Co on C's site at the Lomer edge dislocation in C in Fd-3m (Burgers vector 1/2⟨110⟩, line along ⟨110⟩, glide plane (001), core structure: 5/7 ring, one defect per 10.1 Å of line) was studied in DFT (r2SCAN) (remark: this method missed its lab check in Si; the crystal between the cell's cores is strongly sheared), where its binding energy to the dislocation (positive if they attract, Fermi level 0.05 eV above the valence band) equals 3.45 eV and its binding energy to the dislocation (positive if they attract, Fermi level 3.5 eV above the valence band) equals 5.79 eV.